Task: estimate the MACE-MPA-0 (machine-learned potential) result for YPt2Zn3 (Imm2).
Answer: lowest optical phonon at the zone centre (negative if imaginary) 56.42 cm⁻¹